Computed values

intermetallic NbRu2Fe in Fm-3m
functional: DFT (LDA)
DOS near E_F (about ±0.4 eV): 0.858 states/eV per atom
spin polarisation in the vicinity of the Fermi level: -26.37 %
largest local magnetic moment (spin contribution): 3.085 Bohr magnetons

intermetallic Mg8Au3Sn2 in Cmmm
functional: DFT-PBEsol
DOS near E_F (about ±0.4 eV): 0.314 states/eV per atom
Hill shear modulus: 26.26 GPa
VRH Young's modulus: 68.00 GPa
Hill-averaged Poisson ratio: 0.295
longitudinal wave speed c_L in a polycrystal: 3.904 km/s
shear sound speed (polycrystalline): 2.106 km/s

intermetallic MgGa6Al in P4/mmm
functional: r2SCAN-L
DOS near E_F (about ±0.4 eV): 0.372 states/eV per atom

CuMn2S4 in Fd-3m
functional: DFT (LDA)
DOS near E_F (about ±0.4 eV): 0.516 states/eV per atom
spin polarisation in the vicinity of the Fermi level: -47.87 %
largest local magnetic moment (spin contribution): 2.289 Bohr magnetons

W3Mo3Pt2 in P-4m2, neutral Pt vacancy (next to 8 Mo and 4 W), 32-atom cell
functional: SCAN
DOS near E_F (about ±0.4 eV): 0.806 states/eV per atom

Mn3Ru3ZnP4 (manganese ruthenium zinc phosphide) in P-6m2, substitutional boron impurity at the phosphorus site (9-fold site), 1 in every 12 substituted
functional: r2SCAN+rVV10
DOS near E_F (about ±0.4 eV): 0.384 states/eV per atom
spin polarisation in the vicinity of the Fermi level: -7.52 %
total spin magnetic moment of the cell: 28.56 Bohr magnetons
largest local magnetic moment (spin contribution): 3.275 Bohr magnetons

Sc2CuGe2 (scandium copper germanide) in C2/m, substitutional manganese impurity at the scandium site (15-fold site), 1 in every 12 substituted
functional: DFT-r2SCAN
DOS near E_F (about ±0.4 eV): 0.456 states/eV per atom
spin polarisation in the vicinity of the Fermi level: -1.84 %
total spin magnetic moment of the cell: 1.623 Bohr magnetons
largest local magnetic moment (spin contribution): 4.088 Bohr magnetons

intermetallic AgCu5 in Cmmm, substitutional gold impurity at the copper site (site 2 of 3), 1 in every 30 substituted
functional: HISS
DOS near E_F (about ±0.4 eV): 0.219 states/eV per atom

intermetallic Sc4AuGa3 in P4/mmm, neutral gold on the gallium site (site 2 of 2), 32-atom supercell
functional: DFT-PBEsol
DOS near E_F (about ±0.4 eV): 0.659 states/eV per atom

intermetallic TiTaCo4Pt2 in Pmm2, neutral titanium on the tantalum site, 32-atom supercell
functional: r2SCAN+rVV10
remark: doubtful
DOS near E_F (about ±0.4 eV): 0.497 states/eV per atom
spin polarisation in the vicinity of the Fermi level: -75.95 %
total spin magnetic moment of the cell: 11.99 Bohr magnetons
largest local magnetic moment (spin contribution): 1.447 Bohr magnetons

Fe2CoPt3Ni2 in Pmmm, Ru substituting for Fe, 1 in 8
functional: DFT-PBEsol
DOS near E_F (about ±0.4 eV): 0.911 states/eV per atom
spin polarisation in the vicinity of the Fermi level: -34.60 %
total spin magnetic moment of the cell: 39.02 Bohr magnetons
largest local magnetic moment (spin contribution): 3.076 Bohr magnetons

Cr in Im-3m, substitutional cobalt dopant, 1 in every 32 substituted
functional: DFT-PBEsol
DOS near E_F (about ±0.4 eV): 0.776 states/eV per atom
spin polarisation in the vicinity of the Fermi level: 5.97 %
total spin magnetic moment of the cell: 2.153 Bohr magnetons
largest local magnetic moment (spin contribution): 1.003 Bohr magnetons

intermetallic MgPt6Pd in Fm-3m, neutral platinum vacancy, 32-atom supercell
functional: r2SCAN+SOC
DOS near E_F (about ±0.4 eV): 0.951 states/eV per atom

SrCr2P2 (strontium chromium phosphide) in I4/mmm
functional: AM05
DOS near E_F (about ±0.4 eV): 0.699 states/eV per atom
largest local magnetic moment (spin contribution): 1.292 Bohr magnetons

intermetallic Mg2Pd8Zn in P4/mmm
functional: DFT-PBEsol
DOS near E_F (about ±0.4 eV): 0.737 states/eV per atom

Fe3CoN4 (iron cobalt nitride) in P-43m
functional: DFT (LDA)
DOS near E_F (about ±0.4 eV): 0.608 states/eV per atom
E_mix (ref. CoN and FeN, both F-43m): -18.32 meV atom⁻¹

Sn4As3S in Cmmm, neutral As vacancy (site 1 of 2), 32-atom cell
functional: DFT-r2SCAN
DOS near E_F (about ±0.4 eV): 0.346 states/eV per atom

CaZr3N4 (calcium zirconium nitride) in P63/mmc, substitutional titanium impurity at the zirconium site (site 2 of 2), 1 in every 18 substituted
functional: r2SCAN+SOC
DOS near E_F (about ±0.4 eV): 0.250 states/eV per atom

ordered Hf0.25Zr0.5Ti0.25N in P4mm
functional: DFT-HSE06
DOS near E_F (about ±0.4 eV): 0.307 states/eV per atom

Ba5TaN4F2 in Cm, substitutional sulfur impurity at the nitrogen site (4-fold site), 1 in every 12 substituted
functional: DFT-r2SCAN
DOS near E_F (about ±0.4 eV): 0.225 states/eV per atom

intermetallic ScAuGa in P-6m2
functional: DFT-PBEsol
DOS near E_F (about ±0.4 eV): 0.524 states/eV per atom

Sc2GeTe in R-3m, neutral Sc-on-Ge antisite, 28-atom cell
functional: DFT-HSE06
DOS near E_F (about ±0.4 eV): 0.378 states/eV per atom

HfV6P4 (hafnium vanadium phosphide) in P-6m2, neutral hafnium on the vanadium site (4-fold site), 33-atom supercell
functional: DFT-HSE06
DOS near E_F (about ±0.4 eV): 0.563 states/eV per atom

Mo2C (molybdenum carbide) in P-31m, substitutional gold impurity at the molybdenum site, 1 in every 18 substituted
functional: DFT-r2SCAN
DOS near E_F (about ±0.4 eV): 0.571 states/eV per atom

intermetallic Zr6FeGa2 in P-62m, substitutional germanium impurity at the gallium site, 1 in every 6 substituted
functional: DFT-HSE06
DOS near E_F (about ±0.4 eV): 0.783 states/eV per atom

La4Ni3CO7 in Cmme, dopants close together
functional: DFT-PBEsol
DOS near E_F (about ±0.4 eV): 0.439 states/eV per atom
spin polarisation in the vicinity of the Fermi level: -10.49 %
total spin magnetic moment of the cell: 4.653 Bohr magnetons
largest local magnetic moment (spin contribution): 0.493 Bohr magnetons

AlB2-type ZrB2
functional: vdW-DF3-opt1
DOS near E_F (about ±0.4 eV): 0.109 states/eV per atom

Hf4AlP in I422, Nb substituting for Hf, 1 in 16
functional: DFT-HSE06
DOS near E_F (about ±0.4 eV): 0.309 states/eV per atom

Y5ZrN6 (yttrium zirconium nitride) in C2/m
functional: r2SCAN+SOC
DOS near E_F (about ±0.4 eV): 0.125 states/eV per atom

Pd12CuSb3 (palladium copper antimonide) in P4/mmm
functional: DFT-PBEsol
DOS near E_F (about ±0.4 eV): 0.544 states/eV per atom

RhP3 in Im-3, Sb substituting for P, 1 in 24
functional: DFT-HSE06
DOS near E_F (about ±0.4 eV): 0.088 states/eV per atom

ZrNbMoN3 (zirconium niobium molybdenum nitride) in P-3m1
functional: r2SCAN+SOC
DOS near E_F (about ±0.4 eV): 0.397 states/eV per atom